Calculated properties

crystal	functional	density [g/cm³]	energy above competing phases [meV/atom]	cohesive energy [eV/atom]	measured
skippenite (Bi2TeSe2)	r²SCAN+rVV10	7.55	41	2.95	density = 7.94 g/cm³ (tetradymite structure, from X-ray cell)